First-principles data

Mo₂SeS₃ (space group P6̄m2, hexagonal), neutral vacancy on the S sublattice, Wyckoff position 2g (0, 0, 0.31), S-rich limit by r2SCAN+rVV10 → unrelaxed formation energy 3.38 eV, change of net moment 0.0 μB
Cu₇Ag intermetallic (space group Fm3̄m, cubic), dilute Si dopant by r2SCAN meta-GGA (remark: it replaces Ag) → heat of solution at saturation -0.37 eV, change of volume -5.9 Å³ per solute atom
Ag₂CdSiSe₃S (space group Cm, monoclinic), H interstitial, at the allowed chemical potentials that minimize its formation energy by r2SCAN+rVV10 with HSE06 band edges → formation energy with Fermi level at valence band top (charge +1) 0.70 eV, formation energy with Fermi level at valence band top (charge -1) 2.79 eV
barium zinc fluoride BaZnF₄ (space group Cmc2₁, orthorhombic), H interstitial by DD-RSH-CAM → transition level above valence band (+1/-1) 7.86 eV, transition level below conduction band (+1/-1) 3.32 eV
yttrium fluoride YF₃ (space group P6₃/m, hexagonal), Tm-on-Y substitution, at the allowed chemical potentials that minimize its formation energy by r2SCAN with HSE06 band edges → formation energy with Fermi level at valence band top (charge 0) 0.20 eV
half-Heusler ScPtSb (space group F4̄3m, cubic), neutral vacancy on the Sc sublattice, at the Sc-rich extreme by r2SCAN meta-GGA → unrelaxed formation energy 4.17 eV
titanium tin oxide TiSnO₃ (space group P2₁/m, monoclinic), H interstitial by HSE06 hybrid DFT → transition level above valence band (+1/0) 2.09 eV, transition level below conduction band (+1/0) 1.00 eV
bixbyite Y₂O₃, Cu hopping between interstitial positions, 1+ charge state by r2SCAN meta-GGA (remark: The test that the top is a first-order saddle didn't settle) → migration barrier (in all three dimensions) 0.83 eV
Ga(NH₃)F₃(120) slab (space group Aem2, orthorhombic), terminated by a half layer of H₄F₂, with N beneath, from the bulk band edges by r2SCAN+rVV10 → ionization potential 9.31 eV
Hf₄Al₃ intermetallic (space group P6/mmm, hexagonal), neutral vacancy on the Hf sublattice, 2e site (0, 0, 0.24), under Hf-rich conditions by r2SCAN meta-GGA → unrelaxed formation energy 3.43 eV
4H-SiC, H interstitial complexed with a B-on-Si substitution by HSE06 hybrid DFT → transition level above valence band (0/-1) 3.12 eV, transition level below conduction band (0/-1) 0.02 eV
copper chromium selenide CuCrSe₂ (space group R3m, rhombohedral) by r2SCAN meta-GGA → energy above hull 37 meV/atom, cohesive energy 3.69 eV/atom, density 5.95 g/cm³